{"compound": "sodium beryllium phosphide (NaBe4P3)", "space_group": "#63", "method": "r2SCAN+rVV10", "volume per atom [Å³ per atom]": 13.7}
{"compound": "silver gallium telluride (AgGaTe2)", "space_group": "#122", "experiment": "band gap = 1.32 eV (chalcopyrite, direct)", "method": "HSE06", "calculated Eg^dir [eV]": 1.24}
{"compound": "calcium zirconium tantalum nitride (CaZrTaN3)", "space_group": "#156", "method": "the learned potential PET-MAD, at its own relaxed structure and not DFT's", "volume after relaxation with a machine learning potential [Å³ per atom]": 12.16, "MLIP formation energy (MLIP-relaxed structures) [eV atom⁻¹]": -1.582, "MLIP energy above competing phases (MLIP-relaxed structures) [meV atom⁻¹]": 33}
{"compound": "sodium bismuth telluride (Na3BiTe4)", "space_group": "#217", "method": "r2SCAN+rVV10", "total magnetic moment per atom [μB/atom]": 0.00}